CoSi₂ [Fm3̄m, No. 225], (221) slab, outer planes as cut: Co/Si2/Co/Si2 at depths of 0.0/0.4/0.9/1.3 Å
functional: optB88-vdW//rev-vdW-DF2
remark: not checked against measurements
E_vac − EF: 4.85 eV
expt.: CoSi2 (Fm-3m): work function = 4.4 eV (approximate mid-value of reported values)

bare θ-TaN(0001), ending in Ta
functional: rev-vdW-DF2
E_vac − EF: 5.22 eV

two layers of pseudomorphic Pd on W(110)
functional: RPBE
remark: the added element's arrangement is assumed
E_vac − EF: 5.05 eV

NbAl₃ [I4/mmm, No. 139], (001) slab, outer planes as cut: AlNb/Al2/AlNb/Al2 at depths of 0.0/2.2/4.3/6.5 Å, axes: 3.8 × 3.8 × 8.6 Å
functional: r2SCAN+rVV10//rev-vdW-DF2
remark: not checked against measurements
E_vac − EF: 4.55 eV

MoSi2 [I4/mmm], (102) surface, outer planes as cut: Mo/Si/Si/Mo at depths of 0.0/0.4/0.8/1.2 Å, axes: 3.2 × 3.2 × 7.9 Å
functional: rev-vdW-DF2
remark: not checked against measurements
E_vac − EF: 4.28 eV
expt.: MoSi2 (I4/mmm): work function = 4.73 eV

Al₃Ta [I4/mmm, No. 139], (211) slab, outer planes as cut: Ta/Al/Al/Al at depths of 0.0/0.4/0.8/1.3 Å, axes: 3.8 × 3.8 × 8.6 Å
functional: RPBE//rev-vdW-DF2
remark: not checked against measurements
E_vac − EF: 3.63 eV
expt.: Al3Ta (phase not stated): work function = 3 eV (1500 K, approximate)

Mo₃Al [Pm3̄n, No. 223], (110) slab, outer planes as cut: Mo2/Mo2/Mo2/Al2 at depths of 0.0/0.9/1.8/2.6 Å
functional: optB88-vdW//rev-vdW-DF2
remark: not checked against measurements
E_vac − EF: 4.22 eV

Ni₂Si [Pnma, No. 62], (101) slab, outer planes as cut: Ni/Ni/Si/Ni at depths of 0.0/0.1/0.3/0.6 Å, axes: 5.0 × 3.7 × 7.0 Å
functional: rev-vdW-DF2
remark: not checked against measurements
E_vac − EF: 4.89 eV
expt.: Ni2Si (Pnma): work function = 4.9 eV

RuSi [Pm3̄m, No. 221], (111) slab, outer planes as cut: Ru/Si/Ru/Si at depths of 0.0/0.8/1.7/2.5 Å
functional: r2SCAN+rVV10//rev-vdW-DF2
remark: not checked against measurements
E_vac − EF: 4.54 eV

RhAl [Pm3̄m, No. 221], (111) slab, outer planes as cut: Rh/Al/Rh/Al at depths of 0.0/0.9/1.7/2.6 Å
functional: r2SCAN+rVV10//rev-vdW-DF2
remark: not checked against measurements
E_vac − EF: 4.74 eV

WAl5 [P6322], (10-12) surface, outer planes as cut: Al2/AlW/Al2/Al2 at depths of 0.0/0.5/1.0/1.5 Å
functional: RPBE//rev-vdW-DF2
remark: not checked against measurements
E_vac − EF: 4.30 eV

Zn-doped Rh(111) with 0.25 ML Zn substituted in the surface layer
functional: RPBE
remark: the added element's arrangement is assumed
E_vac − EF: 4.78 eV

Mo₅Si₃ [I4/mcm, No. 140], (101) slab, outer planes as cut: Mo/Mo/Si/Mo at depths of 0.0/0.7/1.1/1.3 Å, axes: 9.7 × 9.7 × 4.9 Å
functional: r2SCAN+rVV10//rev-vdW-DF2
remark: not checked against measurements
E_vac − EF: 4.28 eV

CuAl₂ [I4/mcm, No. 140], (111) slab, outer planes as cut: Cu2/Al/Al2/Al at depths of 0.0/0.2/0.8/1.4 Å, axes: 6.0 × 6.0 × 4.9 Å
functional: r2SCAN+rVV10//rev-vdW-DF2
remark: not checked against measurements
E_vac − EF: 4.43 eV

Ir [Fm-3m], (111) surface, unreconstructed
functional: r2SCAN+rVV10 on rescaled PBEsol geometries
remark: not checked against measurements
E_vac − EF: 5.63 eV
expt.: Ir (fcc, Fm-3m): work function = 5.76 eV (single crystal, (111) face, field emission retarding potential)

HfSi₂ [Cmcm, No. 63], (010) slab, C49 structure, axes c < a < b, 21.9 Å slab, relaxed in the 1×1 cell, cut between atomic planes 1.55 Å apart, with Si outermost on both sides
functional: DFT-r2SCAN
E_vac − EF: 4.18 eV

aluminum (100) surface
functional: DFT-PBEsol
E_vac − EF: 4.35 eV

Bi-doped Ru(0001) with 0.25 ML Bi substituted in the surface layer
functional: RPBE
remark: the clean slab's structure differs between functionals; the added element's arrangement is assumed
E_vac − EF: 3.93 eV

ZrAl₃ [I4/mmm, No. 139], (001) slab, outer planes as cut: Al/Zr/Al2/Zr at depths of 0.0/0.1/2.2/4.2 Å, axes: 4.0 × 4.0 × 17.3 Å
functional: RPBE//rev-vdW-DF2
remark: not checked against measurements
E_vac − EF: 4.00 eV
expt.: ZrAl3 (phase not stated): work function = 3.31 eV (1400 K, approximate)

Mo [Im3̄m, No. 229], (310) slab, surface relaxed with 1×1 periodicity, 15.9 Å slab terminated at a 1.00 Å interplanar gap
functional: DFT-r2SCAN
remark: r2SCAN probably overstates the clean faces' magnetism
E_vac − EF: 3.82 eV
expt.: work function = 4.13 eV ((310) face, relative to emitter average, field emission)

Au(100)
functional: r2SCAN+rVV10
E_vac − EF: 5.12 eV

RuAl [Pm3̄m, No. 221], (210) slab, outer planes as cut: Al/Ru/Al/Ru at depths of 0.0/0.7/1.3/2.0 Å
functional: rev-vdW-DF2
remark: not checked against measurements
E_vac − EF: 4.48 eV

Ge-doped Cu(111) with 0.25 ML Ge substituted in the surface layer
functional: DFT-PBEsol
remark: the added element's arrangement is assumed
E_vac − EF: 4.80 eV

PdAl [P213], (201) surface, outer planes as cut: Pd/Al/Al/Al at depths of 0.0/0.2/0.5/0.9 Å
functional: r2SCAN+rVV10//rev-vdW-DF2
remark: not checked against measurements
E_vac − EF: 4.17 eV

Ti [P6₃/mmc, No. 194], (0001) slab, assuming the surface does not reconstruct
functional: LDA on rescaled PBEsol geometries
remark: not checked against measurements
E_vac − EF: 4.66 eV
expt.: Ti (hcp, P63/mmc): work function = 4.45 eV ((0001) face)

ScSi [Cmcm, No. 63], (010) slab, outer planes as cut: Si/Sc/Sc/Si at depths of 0.0/0.6/2.8/3.3 Å, axes: 4.0 × 9.9 × 3.7 Å
functional: RPBE//rev-vdW-DF2
remark: not checked against measurements
E_vac − EF: 4.66 eV

NiSi₂, (553) slab, fluorite structure, unreconstructed, terrace ending in a whole Si-Ni-Si layer, vicinal to (111), second lowest-energy edge termination in PBEsol at midway chemical potentials, whose least coordinated atom is Ni with 4 neighbours, with 1 fewer Si atom per period than the crystal and its terraces would have
functional: LDA on rescaled PBEsol geometries
remark: not checked against measurements
E_vac − EF: 4.85 eV

WSi₂ [I4/mmm, No. 139], (001) slab, outer planes as cut: Si/Si/W/Si at depths of 0.0/1.3/2.6/3.9 Å, axes: 3.2 × 3.2 × 7.9 Å
functional: rev-vdW-DF2
remark: not checked against measurements
E_vac − EF: 5.29 eV
expt.: WSi2 (I4/mmm): work function = 4.7 eV (300 K)

Rh₂Si [Pnma, No. 62], (101) slab, outer planes as cut: Rh/Rh/Si/Rh at depths of 0.0/0.8/1.2/1.4 Å, axes: 5.5 × 3.9 × 7.4 Å
functional: r2SCAN+rVV10//rev-vdW-DF2
remark: not checked against measurements
E_vac − EF: 4.56 eV

Al₃Sc [Pm3̄m, No. 221], (211) slab, outer planes as cut: Al2/AlSc/Al2/AlSc at depths of 0.0/0.8/1.7/2.5 Å
functional: rev-vdW-DF2
remark: not checked against measurements
E_vac − EF: 4.30 eV

Pt [Fm3̄m, No. 225], (775) slab, stepped surface with (111) terraces, unreconstructed
functional: RPBE on rescaled PBEsol geometries
remark: not checked against measurements
E_vac − EF: 5.40 eV
expt.: Pt (Fm-3m): work function = 5.4 eV

TiN(111), with a full layer of O in the places of the next N, and H on one O in three
functional: RPBE
remark: an idealized termination
E_vac − EF: 3.57 eV